* bare Mo(110) surface, reaction MoO2Cl2 → MoO2Cl2* (between the inhibitors) at a full inhibitor layer of ethanethiol (bound by EtSH → C2H5S* + ½ H2; 5.9 per nm²), 1.54 nm² cell: optB88-vdW//r2SCAN+rVV10 (remark: not checked against measurements; the adsorbed precursor is ionized, so this holds only at about one per cell; the inhibitors move aside, over an unknown barrier; the top may be a constrained point on the way into the layer) energy barrier with respect to the adsorbed state 1.00 eV
* cubic scandium trialuminide (space group Pm-3m, no. 221), one H atom captured by the Sc monovacancy, H next to 4 Al and 1 Sc: DFT-r2SCAN (remark: rough, from a coarse k-mesh) Ω<sub>rel</sub> -4.8 Å^3
* HfSiO4 (space group I41/amd), Si on Hf's site next to interstitial H, charge +1, C1 symmetry, local vibrational mode: the 3rd highest of 3, a bend or wag of H across its bond to O, in a phonon gap: DFT-r2SCAN proportion of the vibrational mode's kinetic energy localised on the hydrogen of the defect 0.52, modal KE fraction (nearby O, higher value of 2) 0.07, modal KE fraction (O neighbour, 1.00 Å from defect H) 0.07, kinetic energy fraction of the mode localized on a Si atom near the defect 0.06, normalised kinetic energy distribution (KED) weight of the O atom contributing less to the mode out of 2 nearby 0.06, inclination to the c axis of the motion of the hydrogen atom in the defect 65 degrees
* amorphous Al<sub>2</sub>O<sub>3</sub> with 7.2 OH per 100 Å² of surface, trimethylaluminium adsorbed, 1.11 nm² cell: rev-vdW-DF2//r2SCAN+rVV10 (remark: not checked against measurements; includes a surface proton's move; one patch of a glass that a learned potential made; the slab has a lower form) adsorption energy of the intact molecule, negative when bound -1.61 eV
* non-crystalline InGaZnO<sub>4</sub> formed by cooling at 3 kelvin per picosecond, O atom (bonded to 3 In and 1 Ga at 2.02 to 2.29 Å), defect-free, quenched sample 8: DFT-r2SCAN (remark: such values missed their lab check; a learned potential made the glass) nuclear quadrupole coupling constant C_Q of ¹⁷O 3.19 MHz, asymmetry η<sub>Q</sub> of the quadrupole coupling tensor 0.40
* Mg on the Ni site at the (110) twin boundary in MnP-type NiSi, most stable site, one solute atom per 0.68 nm²: DFT-r2SCAN distance from the Mg solute to the nearest Si atom 2.49 Å, distance from the Mg solute to the nearest Ni atom 2.60 Å, Bader charge of the Mg solute 1.60 e, Mg solute Voronoi volume 13.6 Å^3
* (111)-oriented CoSi<sub>2</sub> with a bare surface ending in the atomic planes Si, Co, Si, surface Si atom (bonded to 3 Co and 2 Si, and to Cl of the adsorbate; level with the adsorbate-free surface's top heavy atom) beside reacted SOCl2 (split into OS (on Co and Si) and 2 × Cl (on Co and Si)), coverage 0.91 per nm²: RPBE ΔSCF on r2SCAN+rVV10 geometries (remark: its lab check passed, but had no case like this; other products may be lower) Fermi-referenced Si 2p3/2 XPS binding energy calibrated to a single measured peak 99.52 eV, Si 2p3/2 core-level shift with respect to the substrate line 0.03 eV
* gas-phase DEA channel Rh(O<sub>2</sub>CH)<sub>2</sub> + e⁻ → Rh(O<sub>2</sub>CH) + O<sub>2</sub>CH⁻: B2GP-PLYP-D3(BJ)//ωB97X-D3(BJ) (remark: not checked against measurements) 0 K thermochemical threshold energy 0.41 eV
* gaseous TiEtCl⁻, quartet, rearranged, anion of: chloro(ethyl)titanium: ωB97X-D3(BJ) (remark: a ground state's spin is unsure) shortest Ti–C interatomic distance 2.209 Å, Ti–Cl interatomic distance 2.395 Å
* amorphous SiO<sub>2</sub> with 4.1 OH per 100 Å² of surface, reaction O-H* + MoCl5 → O-MoCl4* + HCl at a full inhibitor layer of bis(dimethylamino)dimethylsilane (bound by SiMe2(NMe2)2 + H* → SiC4H12N* + C2H7N; 2.1 per nm²), 1.45 nm² cell, gas at 10 Pa: transition-state theory on HSE06-D3(BJ)//r2SCAN+rVV10 (remark: not checked against measurements; its electronic state is in doubt; one patch of a glass that a learned potential made; the slab has a lower form; with estimated vibrations) Arrhenius activation energy of the reaction from the adsorbed state at 400 °C 1.31 eV, log10(k/s⁻¹) from the adsorbed state at 400 °C 3.4, log10 of the rate constant of the reverse reaction in s⁻¹ at 400 °C 10.2, log10 of the reactive sticking coefficient at 400 °C -8.0
* the reaction Ru(cymene)(chd)* → Ru(cyclo[CH2CHCHCHCHCH])(cymene)* + H* on Ru(0001) precovered with 10.1 H per nm², 1.59 nm² cell, chd: 1,3-cyclohexadiene, cymene: p-cymene: harmonic transition-state theory on r2SCAN+rVV10//rev-vdW-DF2 (remark: the same calculation in rev-vdW-DF2 missed its lab check on clean surfaces' barriers; the search may have missed a lower arrangement of the layer; any barrier to entering the layer is left out; may be too fast, as any rise to the separated fragments isn't counted) log10 of the reactive sticking coefficient at 300 °C, neglecting site blocking by the layer 0.0
* pair of neutral Xe and Ir atoms in vacuum, lowest electronic state found, relative to the separate atoms: scalar-relativistic Hartree-Fock (remark: not checked against measurements) E<sub>int</sub> at R = 0.9 Å 538.5 eV, E<sub>int</sub> at R = 1 Å 345.2 eV, E<sub>int</sub> at R = 1.1 Å 222.5 eV
* SiF<sub>2</sub>I/Mo<sub>3</sub>Si(110) (Si-terminated): r2SCAN+rVV10//rev-vdW-DF2 (remark: the same calculation in rev-vdW-DF2 missed its lab check) formation energy with HF(g), SiH<sub>4</sub>(g), HI(g) and H<sub>2</sub>(g) as reference species -4.81 eV
* gaseous Ru(allyl)Cl(CO), name: (allyl)(carbonyl)chlororuthenium: binary-encounter-Bethe (BEB) theory on Hartree-Fock orbitals with an ωB97M-V threshold (remark: not checked against measurements; Hartree-Fock's electronic state may differ from DFT's) k<sub>iz</sub> (Maxwellian, T<sub>e</sub> = 2 eV) 4.9e-16 m³/s, k<sub>iz</sub> (Maxwellian, T<sub>e</sub> = 3 eV) 3.7e-15 m³/s, k<sub>iz</sub> (Maxwellian, T<sub>e</sub> = 5 eV) 2.3e-14 m³/s, k<sub>iz</sub> (Maxwellian, T<sub>e</sub> = 10 eV) 1.2e-13 m³/s
* O atom loss on electron ionization of gas-phase ClNO<sub>2</sub> (giving the loosely bound complex ClNO⁺ and 2e⁻): CCSD(T)//ωB97X-D3(BJ) (remark: not checked against measurements) 0 K thermochemical threshold energy 13.37 eV
* amorphous multicomponent oxide with In, Ga and Zn cations in a mole ratio of 1:1:4, Zn atom (bonded to 5 O at 2.02 to 2.23 Å), defect-free, quenched sample 2: HSE06 on r2SCAN geometries (remark: such values missed their lab check; a learned potential made the glass) QCC C_Q for Zn-67 9.6 MHz
* Si(100)-(2×1), with one H on each dimer atom, reaction Si-H* + CoCp2 → Si-Co(C5H5)* + CpH (ligand exchange on a hydrogen-ended surface), 1.18 nm² cell: rev-vdW-DF2//r2SCAN+rVV10 (remark: not checked against measurements; a spin crossing wasn't calculated) activation energy with respect to the adsorbed reactant 1.41 eV, TS energy vs. separated reactants 0.85 eV, reverse barrier from an intermediate 0.90 eV
* MgO (space group Fm-3m), interstitial Fe, charge +2, 4 unpaired electrons: DFT-PBEsol smallest eigenvalue of the on-site force-constant matrix of Fe 10.9 eV/Å², Fe self-force constant in the principal direction of intermediate stiffness 23.7 eV/Å², largest eigenvalue of the on-site force-constant matrix of Fe 41.0 eV/Å²
* clean C54-TiSi<sub>2</sub>(001), reaction Ru(tmm)(CO)3 → Ru(tmm)(CO)2* + CO* (Ru(tmm)(CO)3 = tricarbonyl(trimethylenemethane)ruthenium) at a full inhibitor layer of acetylacetone (enol) (bound by Hacac → C5H7O2* + H*; 2.6 per nm²), less one molecule per cell,, 1.57 nm² cell, gas at 10 Pa: transition-state theory on r2SCAN+rVV10 (remark: not checked against measurements; from a constrained structure, not a true saddle; other bonds change too; the inhibitors move aside, over an unknown barrier; the product can fall back, so it assumes a further step that takes 1 s; the slab has a lower form; with estimated vibrations) log10(r<sub>net</sub> / s⁻¹) per site at 150 °C, competing reactions neglected 4.2, log10(r<sub>net</sub> / s⁻¹) per site at 250 °C, competing reactions neglected 4.2, log10(r<sub>net</sub> / s⁻¹) per site at 350 °C, competing reactions neglected 2.8
* gas-phase reaction SeH(NiPr2) → Se + HNiPr2: PBE0-D3(BJ) (remark: not checked against measurements; the products need a change of spin) single-step enthalpy barrier at 298 K 130.2 kJ/mol, entropy change from reactants to transition state at 298 K and 1 bar, one step -6 J/(mol K)
* gaseous Os(OH)⁺, quintet, cation of: hydroxoosmium: ωB97X-D3(BJ) harmonic frequency 1 of 3 (lowest to highest) 696 cm-1, harmonic frequency 2 of 3 (lowest to highest) 793 cm-1, harmonic frequency 3 of 3 (lowest to highest) 3747 cm-1
* surface reaction Rh(CH<sub>2</sub>CHCH<sub>2</sub>)<sub>2</sub>* + H* ⟶ Rh(CH<sub>2</sub>CHCH<sub>2</sub>)* + CH<sub>3</sub>CHCH<sub>2</sub>* on the Rh(111) slab: harmonic transition-state theory on optB88-vdW//rev-vdW-DF2 (remark: the same calculation in rev-vdW-DF2 missed its lab check on barriers; the saddle is only one stage's, and another may be higher; DFT didn't follow the whole path) base-10 logarithm of the per-site forward rate constant in s⁻¹ at 200 °C and unit coverages 3.4, base-10 logarithm of the per-site forward rate constant in s⁻¹ at 300 °C and unit coverages 5.1, base-10 logarithm of the per-site forward rate constant in s⁻¹ at 400 °C and unit coverages 6.4, common logarithm of the rate constant of the back reaction in s⁻¹ per site, at 300 °C and unit coverages 6.3
* substitutional Hf on the W site with an adjacent H adatom in freestanding single-layer 2H-WSe<sub>2</sub>: DFT-HSE06 (remark: the same atoms are lower as another defect; such sites, shapes and spins missed their lab check) total spin moment, charge state +1 0.0 Bohr magnetons, distance from Hf to the nearest H atom, charge state q = +1 2.03 Å, Bader charge of the Hf atom in charge state +1 1.83 e, distance from H to the nearest Se atom, charge state q = +1 1.59 Å, Bader charge of the H atom in charge state +1 -0.10 e, total spin moment, charge state 0 1 Bohr magnetons
* HF/hydroxylated β-Ga<sub>2</sub>O<sub>3</sub>(010) (HF coverage 1.5 nm⁻², initial terminal OH 5.8 nm⁻², initial bridging OH 5.8 nm⁻²), 1.37 nm² cell: rev-vdW-DF2//r2SCAN+rVV10 shift of the vacuum level from the unmodified surface, relative to the potential deep in the slab 0.28 eV
* reaction CNH2* → NH2* + C* on Si-terminated hexagonal MoSi2(10-11): rev-vdW-DF2 (remark: not checked against measurements) reaction energy for separately adsorbed reactants and products -1.01 eV
* oxidative addition reaction RuCl2(CO)2 + Si2H6 → Ru(SiH3)2Cl2(CO)2 in the gas phase: PW6B95-D3(BJ)//ωB97X-D3(BJ) (remark: the same calculation in ωB97M-V missed its lab check on activation energies) enthalpy of activation at 298 K (triplet pathway, from separated reactants) 53.7 kJ/mol
* GaN(10-10), with one OH on each top Ga and one H on each top N, band of the torsion of OH bonded to Ga (mixed with the skeletal bend at NH bonded to three Ga; 6 modes per cell), 1.0 nm² cell: rev-vdW-DF2 (remark: less sure, as it couples to atoms that were held) harmonic freq. (intensity-weighted avg.) 494 cm-1
* Al,Ti-codoped polar orthorhombic (Pca2_1) Hf<sub>0.5</sub>Zr<sub>0.5</sub>O<sub>2</sub> with Al on 12.5% and Ti on 6.25% of the cation sites and compensating vacancies on 3.12% of the O sites, stress-free, one quasi-random Hf13Zr13Al4Ti2O62 cell, lowest unconstrained path found for polarization reversal in 32 formula units: r2SCAN+rVV10 (remark: a more distorted form of the stress-free polar phase is lower) transition-state cell volume normalised by the number of cation sites 32.90 Å^3, calculated bandgap (at the transition state) 3.14 eV
* amorphous multicomponent oxide with In, Ga and Zn cations in a mole ratio of 2:1:3, O atom (bonded to 2 In, 1 Ga and 1 Zn; 3.30 Å from the defect) at an O vacancy (charge 0; the missing O was bonded to 2 In, 1 Ga and 1 Zn; nearest metals In at 1.9 Å, In at 2.2 Å, Ga at 2.4 Å, Zn at 3.0 Å and Zn at 3.4 Å): LAK on r2SCAN geometries (remark: such values missed their lab check; a learned potential made the glass; includes a lasting rearrangement of the glass) nuclear quadrupole coupling constant C_Q of ¹⁷O 0.97 MHz
* the gas-phase reaction TeH(NiPr2) → TeH2 + iPrN=CMe2: ωB97M(2)//PBE0-D3(BJ) (remark: not checked against measurements) ΔH_298K for the reaction 14.3 kJ/mol
* gaseous SiH(NH2)3⁺, doublet, cation of: triaminosilane: ωB97X-D3(BJ) widest N–Si–N angle 114 degrees
* reaction Ir(MeCp)* + H* → Ir* + MeCpH* on Ir(211), MeCpH: 1-methylcyclopentadiene: harmonic transition-state theory on optB88-vdW//rev-vdW-DF2 (remark: the same calculation in rev-vdW-DF2 missed its lab check on barriers; the saddle is only one stage's, and another may be higher; the barrier may be too low, as DFT didn't follow the whole path; DFT didn't follow the whole path) base-10 logarithm of the per-site forward rate constant in s⁻¹ at 200 °C and unit coverages -5.0, base-10 logarithm of the per-site forward rate constant in s⁻¹ at 300 °C and unit coverages -2.2, base-10 logarithm of the per-site forward rate constant in s⁻¹ at 400 °C and unit coverages -0.2, common logarithm of the rate constant of the back reaction in s⁻¹ per site, at 300 °C and unit coverages 1.9